First-principles data

compound & space group & case & theory & calculated band gap [eV] & expt. \\
\hline
orthorhombic ZrTi$_2$MoZn$_2$ & Cmmm & -1.5% strain applied along the [001] axis & r²SCAN+SOC & 0.00 & - \\
trigonal Ti$_3$ZrBi$_2$P$_2$ & P3m1 & at the lattice parameters of Hf$_3$ZrBi$_2$P$_2$ & HSE06 & 0.00 & - \\
Ba2C3 & Pnnm & - & PBEsol & 0.84 & - \\
SnCuLa3Se7 & P63, No. 173 & -1% (0001) biaxial strain & PBEsol & 1.13 & - \\
BaSr3Zr4O12 & P-42m & +1% biaxial strain in the (001) plane & HSE06 & 5.02 & - \\
tetragonal MgTiRh$_4$Zn$_2$ & P4/mmm & shear strain of +2.4% between the [100] and [001] directions & LDA & 0.00 & - \\
monoclinic SnPt$_3$Te$_8$ & C2/m & - & HSE06 & 0.00 & - \\
tetragonal TiMoPt$_4$Ag$_2$ & P-4m2 & at the lattice parameters of TiMoCo$_4$Ag$_2$ & HSE06 & 0.00 & - \\
tetragonal BaAgGa$_3$ & I4mm & - & BLYP & 0.00 & - \\
PbCoS2 & P4/nmm & no spin & HSEsol & 0.00 & - \\
monoclinic ruthenium tetroxide & C2/c & +1% (001) biaxial strain & rev-vdW-DF2 & 2.35 & - \\
trigonal HfTiAsSb & P3m1 & P3m1-type order, 38% pairs of dissimilar atoms & rev-vdW-DF2 & 0.00 & - \\
monoclinic Ga$_3$Al$_2$N$_2$P$_3$ & Cm & - & HSE06 & 0.92 & - \\
monoclinic Ag$_2$In$_2$STe$_3$ & C2 & at 3 GPa & HSEsol & 1.08 & - \\
tetragonal CdHfN$_2$ & I4$_1$/amd & at the lattice parameters of ZnHfN$_2$ & TM & 0.84 & - \\
C5H8S3 & C2/c & - & HSE06+D3 & 3.38 & - \\
C5H5ClIN & P21/m & - & DD-r²SCANH & 4.35 & - \\
CdMg4S2Se3 & I-4m2 & - & r²SCAN-L & 2.45 & - \\
tetragonal Au$_7$Pt & I4/mmm & - & r2SCAN & 0.00 & - \\
tetragonal Ga$_2$Sc$_3$N$_5$ & I4/mmm & - & OFR2 & 0.57 & - \\
KHS & Pmc21 & - & GW (G0W0@r²SCAN) & 5.85 & - \\
trigonal W$_4$Nb$_5$ & P-3m1 & - & N12-SX & 0.00 & - \\
K2PtBr6 & P4/mnc & +0.75% biaxial strain in the (001) plane & HSE06@PBE & 2.35 & - \\
monoclinic Pb$_7$SnS$_6$Se$_2$ & C2/m & -0.5% (100) biaxial strain & PBEsol & 0.00 & - \\
rhombohedral SbGaCl$_6$ & R-3 & - & LDA (VWN) & 1.82 & - \\
monoclinic YSc$_2$InN$_4$ & P2/m & - & GW (G0W0@PBE) & 1.53 & - \\
purple plague (AuAl$_2$) & Fm-3m & +2% strain applied along the [110] axis & PBEsol & 0.00 & unstrained AuAl2 (Fm-3m): band gap 0 eV (a metal, no gap) \\
CuAu-type NiPt & - & - & LDA (VWN) & 0.00 & Pt0.5Ni0.5 (alloy, disordered fcc, Fm-3m): band gap 0 eV (a metal, no gap) \\
orthorhombic Ti$_2$Ta$_3$V$_3$ & Immm & at the lattice parameters of Ti$_2$Ta$_3$Nb$_3$ & SG4 & 0.00 & - \\
cubic Cs$_2$HgF$_6$ & Fm-3m & - & LDA (VWN) & 0.00 & - \\
orthorhombic TiPtGeSi & Pmn2$_1$ & - & PBEsol & 0.00 & - \\
tetragonal Mn$_3$Fe$_3$Pt$_2$Ni$_2$ & P4mm & - & r2SCAN & 0.00 & - \\